Q: What does TM give for C₂In₄SnTe (P6̄m2, No. 187)?
A: The D(E) averaged from about 0.2 eV below to about 0.2 eV above EF is 0.312 states/eV per atom.

Task: estimate the PET-MAD-S 1.6 (machine-learned potential) result for FrKNaSb (P3̄m1, No. 164).
Answer: single-crystal elastic constant C44 7.67 GPa, Voigt-Reuss-Hill Poisson ratio ν_VRH 0.166, isotropic aggregate VP 2.470 km s⁻¹, aggregate shear-wave velocity VS 1.563 km s⁻¹ and Debye temperature from elastic wave velocities 145.1 K

Task: estimate the vdW-DF3-opt1 result for Hf2Pd2GaBi (P-4m2).
Answer: B0 129 GPa

Q: What does MS-B86bl give for As₂Ga₂In₅Sb₅ (R3m, No. 160) (pressurized to 1.5 GPa)?
A: The calculated energy gap is 0.00 eV.

Q: What does OFR2 give for germanium selenide (P6₃/mmc, No. 194) ((101̄0)-plane biaxial strain: -1.2%)?
A: The D(E) averaged from about 0.2 eV below to about 0.2 eV above EF is 0.201 states/eV per atom, the Fermi velocity averaged over the Fermi surface is 4.443 10⁵ m/s, the total energy per atom referenced to zero strain is 0.394 meV/atom and the mean in-plane stress σ∥ (positive = tensile) is -1.417 GPa.

Task: estimate the HSE result for Sr2HfTiO6 (P4/mmm) (at 5 GPa).
Answer: unit cell dimension a 3.985 angstrom, lattice constant c 7.901 angstrom, calculated density 6.586 g cm⁻³, mean NN distance 2.113 angstrom, minimum first-shell coordination distance d_min of Sr 2.743 angstrom and d_max from Sr to its first coordination shell 2.870 angstrom

Q: What does GGA-PBEsol give for AsIn₂Sb (P4̄m2, No. 115) (+1% [110] uniaxial strain, lateral dimensions fixed)?
A: The total energy per atom referenced to zero strain is 0.592 meV/atom and the uniaxial stress (tension positive) is 0.640 GPa.

Q: What does TPSS give for Hf₂O₆PbSr (Pmma, No. 51) (Pmma chemical order, 67% hetero-pairs) (remark: doubtful: it includes the strain energy of another functional's geometry)?
A: The ΔE relative to the Imm2 configuration is 0.516 meV/atom.

Q: What does GGA-PBEsol give for Cl₂ILi₂Tl (I4̄2m, No. 121)?
A: The E_form is -1.43 eV per atom.

Q: What does GLLB-SC give for monoclinic yttrium oxide (pressurized to 10 GPa)?
A: The calculated energy gap is 7.51 eV.
When Y2O3 (Ia-3) at ambient pressure is measured, the band gap is 5.5 eV.

Task: estimate the GGA-PBEsol result for Li₃NaO₄ (P1, No. 1) (P1-type ordering) (remark: doubtful: the cells may differ in a second way, such as a distortion that only some of them made, so their differences needn't come from the stated change).
Answer: calculated density 2.233 g cm⁻³ and mean NN distance 1.764 angstrom

Q: What does GGA-PBEsol give for Pb₄PdPtSr₂ (Amm2, No. 38)?
A: The volume per atom is 26.0 Å³ per atom.

Task: estimate the DFT-LDA result for Cd₂PbSSe₂ (Cm, No. 8).
Answer: E_form -0.44 eV per atom

Task: estimate the r²SCAN result for NbO₅Sb (P4/nmm, No. 129).
Answer: B0 101 GPa

Q: What does r2SCAN+D3(BJ) give for PS (C2/c, No. 15) (pressurized to 3 GPa)?
A: The volume per atom is 19.9 Å³ per atom.

Task: estimate the GGA-PBEsol result for Cu₂SY₂ (P6̄m2, No. 187).
Answer: volume per atom 19.8 Å³ per atom